DFT results

Compound & Symmetry & Method & Position of the strongest infrared absorption band [cm⁻¹] & Absolute infrared intensity of the most intense band [km/mol] & sum of IR intensities [km/mol] & max. polar LO freq. [cm⁻¹] \\
\hline
Ca₂FeN₂ & C2/m & r²SCAN and HSE06 & 577 & 1412 & 4011 & 713 \\